1. reaction 3 RhF6(g) + 17/6 Si3H8(g) → Rh3Si4(s) + 9/2 SiF4(g) + 34/3 H2(g): CCSD(T) with measured sublimation enthalpies and rev-vdW-DF2's formation energy of the solid reaction enthalpy at 298 K -63.60 eV
2. reaction Ni(tmeda)Cl2(g) + 2/3 NH3(g) → Ni(s) + tmeda(g) + 1/3 N2(g) + 2 HCl(g), tmeda: tetramethylethylenediamine: CCSD(T) with measured sublimation enthalpies reaction enthalpy at 298 K 1.81 eV
3. the reaction IrCp(CO)2(g) + 29/2 O3(g) → Ir(s) + 7 CO2(g) + 29/2 O2(g) + 5/2 H2O(g): ωB97M-V with measured sublimation enthalpies (remark: this method missed its lab check) reaction enthalpy at 298 K -59.95 eV
4. reaction MoCp2Cl2(g) + 2 CH3CH(CH3)OH(g) → Mo(s) + 2 CpH(g) + 2 CH3C(CH3)O(g) + 2 HCl(g): ωB97M-V with measured sublimation enthalpies (remark: this method missed its lab check) reaction enthalpy at 298 K 1.67 eV
5. the reaction Ni(iPr-amd)2(g) + 1/3 Si3H8(g) → NiSi(s) + 2 CH3CH(CH3)NCHCH3(g) + 4/3 CH3CCH(g) + 2 HCN(g) + 11/3 H2(g), iPr-amd: N,N'-diisopropylacetamidinate: ωB97M-V with measured sublimation enthalpies and rev-vdW-DF2's formation energy of the solid (remark: this method missed its lab check) reaction enthalpy at 298 K 4.54 eV
6. the reaction Ni(iPr-amd)2(g) + 5/2 [AlH(CH3)2]2(g) → NiAl3(s) + 2 Al(iPr-amd)(CH3)2(g) + CH3(g) + 5 CH4(g), iPr-amd: N,N'-diisopropylacetamidinate: ωB97M(2) with measured sublimation enthalpies and rev-vdW-DF2's formation energy of the solid (remark: the same calculation in ωB97M-V missed its lab check) reaction enthalpy at 298 K -5.40 eV
7. reaction Al(CH3CH(CH2)CH3)3(g) + Ru(EtCp)2(g) → RuAl(s) + 3 CH3C(CH2)CH3(g) + 14/3 CH3CCH(g) + 7/6 H2(g): ωB97M(2) with measured sublimation enthalpies and rev-vdW-DF2's formation energy of the solid (remark: the same calculation in ωB97M-V missed its lab check) reaction enthalpy at 298 K 9.27 eV
8. reaction Pt(CH2CHCH2)2(g) + 2 CH3CH2I(g) + H2(g) → Pt(s) + 5 C2H4(g) + 2 HI(g): ωB97M-V with measured sublimation enthalpies (remark: this method missed its lab check) reaction enthalpy at 298 K 0.82 eV
9. reaction Ni(Me-amd)2(g) + 2 Al(CH3)3(g) → NiAl(s) + Al(Me-amd)(CH3)2(g) + CH3NC(CH3)NCH2(g) + 1/2 H2(g) + 4 CH3(g), Me-amd: N,N'-dimethylacetamidinate: CCSD(T) with measured sublimation enthalpies and rev-vdW-DF2's formation energy of the solid reaction enthalpy at 298 K 4.51 eV
10. the reaction 2 NiCp(NO)(g) + 3 Al(CH3)3(g) → Ni2Al3(s) + 2 CpH(g) + HCN(g) + 2 CO(g) + 1/2 N2(g) + 6 CH4(g): CCSD(T) with measured sublimation enthalpies and rev-vdW-DF2's formation energy of the solid reaction enthalpy at 298 K -7.22 eV
11. reaction Ti(N(CH3)2)4(g) + SiH3CH3(g) → TiSi(s) + 4 CH3NCH2(g) + 3 H2(g) + CH4(g): CCSD(T) with measured sublimation enthalpies and rev-vdW-DF2's formation energy of the solid reaction enthalpy at 298 K 3.94 eV
12. reaction Sc(N(CH3)2)3(g) + 1/2 Si2H6(g) → ScSi(s) + 3 CH3NCH2(g) + 3 H2(g): ωB97M(2) with measured sublimation enthalpies and rev-vdW-DF2's formation energy of the solid (remark: the same calculation in ωB97M-V missed its lab check) reaction enthalpy at 298 K 2.01 eV